First-principles data

BN in F-43m, Ti on B's site, charge +1 by r2SCAN → Ti displacement from the ideal lattice site 0.00 Å